When ordered Ga₀.₅Al₀.₅As [Cm] (+1.5% uniaxial deformation along [100]) is calculated with GFN1-xTB (tight binding), the strain energy is 1.454 meV/atom and the uniaxial normal stress (compression negative) is 1.368 GPa. When pseudobrookite MgTi₂O₅ (shear strain of +4.5% between the [010] and [001] directions) is calculated with rigid-ion Morse (force field), the strain energy is 4.760 meV/atom and the shear stress σs is 2.936 GPa. When PtNi3Si4 [Pmc21] (+3% biaxial strain in the (001) plane) is calculated with DFT-PBE (remark: doubtful), the strain energy is 13.85 meV/atom. When ordered HfSn₀.₅Si₀.₅O₄ [P1̄] (+1% (010) biaxial strain, out-of-plane dimension fixed) is calculated with DFT-PBEsol (remark: doubtful), the strain energy is 3.103 meV/atom. When alpha-GeTe (+2.25% isotropic strain within the (0001) plane) is calculated with DFT (LDA), the strain energy is 7.985 meV/atom and the mean in-plane stress (negative in compression) is 2.302 GPa. We ran PET-MAD-S 1.6 (machine-learned potential) on ordered Sn₀.₅Si₀.₅Ge₄C [Cm] (-1.6% isotropic strain within the (010) plane) and found that its strain energy is 5.761 meV/atom and its mean in-plane stress (negative in compression) is -3.049 GPa. When SnSSe [P3̄m1] (-1.6% isotropic strain within the (0001) plane) is calculated with PET-OMat-S+D3(BJ) (machine-learned potential), the strain energy is 5.282 meV/atom and the mean in-plane stress (negative in compression) is -2.380 GPa. We ran PET-OMat-S (machine-learned potential) on ZrN [P63/mmc] (+2.25% biaxial strain in the (10-10) plane) and found that its strain energy is 17.49 meV/atom and its mean in-plane stress (negative in compression) is 9.909 GPa. We ran MEAM (force field) on Pt₅Al₃ [Pbam] (+1.2% isotropic strain within the (001) plane) and found that its strain energy is 3.378 meV/atom and its mean in-plane stress (negative in compression) is 3.036 GPa. We ran DFT-PBE on NaAg₄Br₅ [C2/m] (+1.6% isotropic strain within the (001) plane) and found that its strain energy is 1.460 meV/atom and its mean in-plane stress (negative in compression) is 0.593 GPa. We ran DFT-r2SCAN on NaPO₃ [R3̄c] (+3% isotropic strain within the (0001) plane) (remark: doubtful) and found that its strain energy is 5.837 meV/atom. We ran DFT-PBEsol on cristobalite-type BPO₄ (+1.5% isotropic strain within the (001) plane) and found that its strain energy is 1.066 meV/atom and its mean in-plane stress (negative in compression) is 1.229 GPa. When AgAlSSe [R3m] (+3% (0001) biaxial strain, out-of-plane dimension fixed) is calculated with DFT-PBEsol, the strain energy is 17.18 meV/atom and the mean in-plane stress (negative in compression) is 3.828 GPa. We ran PET-MAD-S 1.6 (machine-learned potential) on Si₃Ge₂C₃ [Cmm2] (+1.5% isotropic strain within the (001) plane) and found that its strain energy is 5.241 meV/atom and its mean in-plane stress (negative in compression) is 4.071 GPa. We ran rev-vdW-DF2 on Ge₂As₂Te₅ [P3̄m1] (+2.4% isotropic strain within the (0001) plane) and found that its strain energy is 8.175 meV/atom and its mean in-plane stress (negative in compression) is 1.915 GPa. When KH₃F₄ [R3̄c] (uniaxial [11̄00] strain of +4.5%, laterally clamped) is calculated with PET-MAD-S 1.6 (machine-learned potential) (remark: doubtful: it relaxed to a cell whose proportions differ from the given one's by over 8%), the strain energy is 3.605 meV/atom and the uniaxial normal stress (compression negative) is 2.147 GPa. When LaH₂F [P6/mmm] (+0.8% uniaxial deformation along [112̄0]) is calculated with DFT (LDA), the strain energy is 0.362 meV/atom and the uniaxial normal stress (compression negative) is 0.866 GPa. We ran Tersoff (force field) on wurtzite Si₀.₅Ge₀.₅ [P6₃mc] (+4.5% (0001) biaxial strain, out-of-plane dimension fixed) and found that its strain energy is 53.01 meV/atom and its mean in-plane stress (negative in compression) is 8.032 GPa. We ran DFT-PBEsol on ordered GaP₀.₂₅As₀.₂₅Sb₀.₅ [Pm] (-2.4% uniaxial deformation along [100]) and found that its strain energy is 2.988 meV/atom and its uniaxial normal stress (compression negative) is -1.542 GPa. We ran PET-OMat-S (machine-learned potential) on chalcopyrite ZnSiAs₂ [I4̄2d] (-1% isotropic strain within the (001) plane) and found that its strain energy is 1.562 meV/atom and its mean in-plane stress (negative in compression) is -1.142 GPa. We ran GFN1-xTB (tight binding) on GeC5Si2 [Cm] (-1% uniaxial strain along [100]) and found that its strain energy is 1.510 meV/atom and its uniaxial normal stress (compression negative) is -4.879 GPa. We ran rigid-ion Morse (force field) on rock salt MgO (+0.8% isotropic strain within the (111) plane) and found that its strain energy is 1.284 meV/atom and its mean in-plane stress (negative in compression) is 2.663 GPa. When ordered ScIn₀.₅Ga₀.₅O₃ [Cm] (-0.75% uniaxial deformation along [010]) is calculated with DFT-PBE, the strain energy is 0.184 meV/atom and the uniaxial normal stress (compression negative) is -0.290 GPa. We ran PET-OMAD-S (machine-learned potential) on ordered Cd₀.₇₅Zn₀.₂₅Te₀.₅Se₀.₅ [Cmm2] (uniaxial [010] strain of +1.5%, laterally clamped) and found that its strain energy is 1.538 meV/atom and its uniaxial normal stress (compression negative) is 1.100 GPa.